rubidium germanium bromide (RbGeBr3) in #161 was studied in r2SCAN+rVV10, where its magnetic moment equals 0.00 μB per atom. Within DFT (PBE), Ir2CaSi2 in #139 is found to have a magnetic moment of 0.00 μB per atom. Nb2Hf3Si3 in #193 was studied in r2SCAN meta-GGA, where its magnetic moment equals 0.00 μB per atom. Within r2SCAN+rVV10, AgScSe2 in P3m1 is found to have a magnetic moment of 0.00 μB per atom. Within DFT (PBEsol), NpPaO6 in #225 is found to have a magnetic moment of 0.00 μB per atom. Within r2SCAN meta-GGA, In2Be2Te5 in #5 is found to have a magnetic moment of 0.00 μB per atom. Within r2SCAN+rVV10, HgBiAgS3 in #9 is found to have a magnetic moment of 0.00 μB per atom. LuAuTe2 in P-421m was studied in r2SCAN meta-GGA, where its magnetic moment equals 0.00 μB per atom. rock-salt tin telluride in #225 was studied in r2SCAN meta-GGA, where its magnetic moment equals 0.00 μB per atom. Within r2SCAN meta-GGA, Li3S in P63/m is found to have a magnetic moment of 0.00 μB per atom. Cs2GeTe3 in #12 was studied in r2SCAN+rVV10, where its magnetic moment equals 0.00 μB per atom. Within r2SCAN meta-GGA, ZrMo3Tc4 in Im-3m is found to have a magnetic moment of 0.00 μB per atom. Within r2SCAN+rVV10, TbLiTe2 in #141 (remark: 4f moments left out) is found to have a magnetic moment of 0.00 μB per atom. Within HSE06 hybrid DFT, ScSbO4 in I41md is found to have a magnetic moment of 0.00 μB per atom. Within r2SCAN+rVV10, AgNaSe in #129 is found to have a magnetic moment of 0.00 μB per atom. ScIBr in #2 was studied in r2SCAN+rVV10, where its magnetic moment equals 0.33 μB per atom. Within r2SCAN+rVV10, Ca2N in R-3m is found to have a magnetic moment of 0.00 μB per atom. K2NO3I in #160 was studied in r2SCAN meta-GGA, where its magnetic moment equals 0.00 μB per atom. AuPd2Mg3H3 in #10 was studied in r2SCAN meta-GGA, where its magnetic moment equals 0.00 μB per atom. ZnBeSe4C4N4 in #4 was studied in r2SCAN meta-GGA, where its magnetic moment equals 0.00 μB per atom. Within DFT (PBEsol), GaBeCa in #187 is found to have a magnetic moment of 0.00 μB per atom. Within r2SCAN+rVV10, UIr3B2 in P6/mmm (remark: the magnetic order is undecided) is found to have a magnetic moment of 0.34 μB per atom. InLi3 in #123 was studied in DFT-LDA, where its magnetic moment equals 0.00 μB per atom. CsH3 in #123 was studied in HSE06 hybrid DFT, where its magnetic moment equals 0.00 μB per atom. InBa2O3Cl in #129 was studied in r2SCAN+rVV10, where its magnetic moment equals 0.00 μB per atom. Zr2Pd2GaBi in P-4m2 was studied in r2SCAN meta-GGA, where its magnetic moment equals 0.00 μB per atom. Within r2SCAN+rVV10, Li6GeBr8 in Fm-3m is found to have a magnetic moment of 0.00 μB per atom. Within r2SCAN meta-GGA, Bi4PbCd3Cs2 in #115 is found to have a magnetic moment of 0.00 μB per atom. AgLi2P in #15 was studied in r2SCAN+rVV10, where its magnetic moment equals 0.00 μB per atom. Within r2SCAN meta-GGA, CoLaBN in #129 is found to have a magnetic moment of 0.00 μB per atom. Within r2SCAN+rVV10, Sr4Ba2N3H3 in #12 is found to have a magnetic moment of 0.00 μB per atom. GaSrLiN2 in #14 was studied in r2SCAN+rVV10, where its magnetic moment equals 0.00 μB per atom.